First-principles data

crystal  system  theory  remark  apparent activation energy relative to the separated reactants [eV]  E<sub>TS</sub> − E<sub>IS</sub>, with the adsorbed state as initial state (IS) [eV]  shift of the transition-state energy by the inhibitor, inhibited less uninhibited surface, each at its best site [eV]
amorphous SiO<sub>2</sub> after drying, with exposed, strained Si and a free OH coverage of 1.4 per nm²  reaction O-H* + Ru(tmm)(CO)3 → O-Ru(CO)3(tmm·H)* (Ru(tmm)(CO)3 = tricarbonyl(trimethylenemethane)ruthenium) at a full inhibitor layer of aniline (bound by aniline → C6H6N* + H*; 1.4 per nm²), slab cell with a surface area of 1.45 nm²  ωB97M-V//r2SCAN+rVV10  not checked against measurements; a higher saddle may lie on the way; an unconfirmed saddle; one patch of a glass that a learned potential made; the slab has a lower form  0.68  1.38  0.29